Calculated properties

trigonal LaAl2C2 (P-3m1), (10-11)-oriented surface, thickness t = 8.2 Å by r²SCAN -> specific surface energy 1.36 J/m^2
monoclinic V2Pt3Se5Te5 (Cm), freestanding sheet, 2 ML by rVV10 -> calculated energy band gap 0.00 eV
Y2Fe3Al (P63/mmc), (10-10) surface, 13.4 Å film by r²SCAN+rVV10 -> total magnetic moment per atom 1.07 μB per atom
orthorhombic LaCe2Fe3Ge9 (Fmm2) by vdW-DF2 (remark: doubtful: the average over energy may be far from the value at the Fermi level itself, and can even change the other way) -> density of states N(E) averaged over approximately EF ± 0.4 eV 1.445 states/eV per atom
trigonal Cd3STe2 (P3m1), Ag on the Cd site (Ag(Cd)) (next to 1 S and 3 Te), with 8.33% silver by HSE06 -> calculated HOMO-LUMO energy gap ΔEHL 0.000 eV
MnPd4 (I4/m), (001) surface, 3.9 Å film by PBEsol+DMFT (remark: not the ground state) -> maximum long-time d-shell magnetic moment in the paramagnetic phase 4.259 μB, highest instantaneous on-site magnetic moment of the d electrons 4.317 μB
monoclinic CuCdAlS3 (Cm), neutral Cd antisite on the Al site (Cd(Al)), 36-atom supercell, referenced to the pure elements by r²SCAN (remark: doubtful: it includes the strain energy of another functional's geometry) -> E_f 1.96 eV
modified spinel zinc silicate by BEEF-vdW -> formation enthalpy -1.97 eV per atom [lab value: Zn2SiO4 (R-3): formation enthalpy -1636.7 kJ/mol (298 K)]